Computed values

r2SCAN+rVV10 gives an initially uncovered monoclinic-phase ZrO₂ (1̄11) facet following adsorption of 3.0 HBr per square nanometre (1.33 nm² cell) (remark: a rebuilt layer, which a real surface needn't reach; from a provisional projection) a mean Br-Zr ICOHP for added Br bonded to 1 Zr of -2.91 eV and a mean Br-Zr bond order (ICOBI) for added Br bonded to 1 Zr of 0.53.